Computed values

At the MACE-MPA-0 (machine-learned potential) level, the (110) tetragonal Pt3Zn2 surface in P4/mmm, no. 123 (film thickness 6.0 Å) shows a surface energy of 1.54 J/m².
According to DFT (PBEsol), the (101) surface of Ca5Pd4Ag in P4/mmm (13.7 Å film) has a surface energy of 1.23 J/m².
According to r2SCAN meta-GGA, the (11-20) rhombohedral SrZn3 surface in R-3m, no. 166 (film thickness 4.3 Å) has a surface energy of 0.84 J/m².
According to r2SCAN meta-GGA, the (101) tetragonal scheelite BVO surface in I41/a, no. 88 (film thickness 4.7 Å) has a surface energy of 0.30 J/m².
At the PET-OMat-S (machine-learned potential) level, the (001) monoclinic Eu5Pd2 surface in C2/c, no. 15 (film thickness 7.6 Å) shows a surface energy of 0.60 J/m².
At the PET-OMat-S (machine-learned potential) level, the (001) monoclinic Co7Nb2 surface in C2/m, no. 12 (film thickness 17.5 Å) (remark: doubtful) shows a surface energy of 2.45 J/m².
According to r2SCAN meta-GGA, the (11-20) hexagonal manganese(II) selenide surface in P63/mmc, no. 194 (film thickness 3.8 Å) (remark: not the ground state; doubtful: it includes the strain energy of another functional's geometry) has a surface energy of 0.19 J/m².
At the r2SCAN+SOC level, the (11-20) rhombohedral CdHg2S5Zn2 surface in R3m, no. 160 (film thickness 8.0 Å) (remark: doubtful: it includes the strain energy of another functional's geometry) shows a surface energy of 0.30 J/m².
According to HISS, the (110) tetragonal Ir3Ni surface in P4/mmm, no. 123 (film thickness 5.7 Å) (remark: doubtful: it includes the strain energy of another functional's geometry) has a surface energy of 3.47 J/m².
At the DFT-LDA level, the (11-20) trigonal barium nitride hydride surface in P-3m1, no. 164 (film thickness 7.7 Å) (remark: doubtful: it includes the strain energy of another functional's geometry) shows a surface energy of 0.64 J/m².
According to r2SCAN meta-GGA, the (100) surface of MgZr3 in Pmmn (10.3 Å film) has a surface energy of 1.52 J/m².
According to r2SCAN meta-GGA, the (110) antifluorite rubidium monoxide surface (film thickness 19.0 Å) has a surface energy of 0.31 J/m².
At the DFT (PBEsol) level, the (100) tetragonal BiTeU surface in P4/nmm, no. 129 (film thickness 6.5 Å) shows a surface energy of 0.86 J/m².
According to PET-OMAD-S (machine-learned potential), the (110) ε-dititanium nitride surface in P42/mnm, no. 136 (film thickness 13.9 Å) has a surface energy of 2.32 J/m².
At the HSE12 level, the (10-10) surface of FeAl6Ge2 in P-62m (11.7 Å film) (remark: doubtful: it includes the strain energy of another functional's geometry) shows a surface energy of 0.69 J/m².
According to DFT (PBEsol), the (110) tetragonal MnN2Ni surface in I-42d, no. 122 (film thickness 6.0 Å) has a surface energy of 1.48 J/m².
At the SevenNet-l3i5 (machine-learned potential) level, the (100) monoclinic Cu3NiPt2 surface in C2/m, no. 12 (film thickness 7.8 Å) shows a surface energy of 1.87 J/m².
According to TM, the (11-20) rhombohedral In3Te surface in R-3m, no. 166 (film thickness 8.2 Å) (remark: doubtful: it includes the strain energy of another functional's geometry) has a surface energy of 0.42 J/m².
According to HISS, the (110) tetragonal Cu3NiSc4 surface in P4/mmm, no. 123 (film thickness 9.0 Å) (remark: doubtful: it includes the strain energy of another functional's geometry) has a surface energy of 1.35 J/m².
According to HSE06 hybrid DFT, the (11-20) surface of In2Ga2P3As in P3m1 (8.0 Å film) has a surface energy of 0.51 J/m².
At the PET-OMAD-S (machine-learned potential) level, the (10-10) hexagonal PtSi2Y3Zn3 surface in P-62m, no. 189 (film thickness 17.6 Å) shows a surface energy of 1.46 J/m².
According to HSE06 hybrid DFT, the (010) orthorhombic MgO3V surface in Cmcm, no. 63 (film thickness 5.1 Å) has a surface energy of 0.81 J/m².
According to WC, the (110) tetragonal AlCoY2 surface in P4/mmm, no. 123 (film thickness 7.2 Å) (remark: doubtful: it includes the strain energy of another functional's geometry) has a surface energy of 1.52 J/m².
According to r2SCAN meta-GGA, the (110) tetragonal CaO5Sr4 surface in I4/m, no. 87 (film thickness 5.6 Å) has a surface energy of 1.03 J/m².
At the r2SCAN+D4 level, the (100) monoclinic bismuth oxyselenide surface in C2/c, no. 15 (film thickness 16.5 Å) shows a surface energy of 0.33 J/m².
According to DFT (PBEsol), the (11-20) rhombohedral Mg2Pb2S5Sn surface in R3m, no. 160 (film thickness 7.9 Å) (remark: doubtful: the cells may differ in a second way, such as a distortion that only some of them made, so their differences needn't come from the stated change) has a surface energy of 0.41 J/m².
According to MACE-MPA-0 (machine-learned potential), the (110) tetragonal Rh5SrY4 surface in P4/mmm, no. 123 (film thickness 9.6 Å) has a surface energy of 1.01 J/m².
According to DFT (PBEsol), the (010) monoclinic MgN6Sc5 surface in C2/m, no. 12 (film thickness 14.2 Å) has a surface energy of 2.82 J/m².
At the DFT-LDA level, the (110) tetragonal Ag5Zr surface in P4/mmm, no. 123 (film thickness 6.2 Å) (remark: doubtful: it includes the strain energy of another functional's geometry) shows a surface energy of 1.59 J/m².
At the HSE06 hybrid DFT level, the (110) surface of HfTiTe4 in Imma (11.0 Å film) (remark: doubtful: it includes the strain energy of another functional's geometry) shows a surface energy of 0.34 J/m².
At the r2SCAN meta-GGA level, the (110) tetragonal Al2MnPd surface in P4/mmm, no. 123 (film thickness 8.0 Å) (remark: doubtful: it includes the strain energy of another functional's geometry) shows a surface energy of 1.54 J/m².
According to MACE-MPA-0 (machine-learned potential), the (11-20) surface of In2Al2BAs5 in R3m (8.0 Å film) has a surface energy of 0.26 J/m².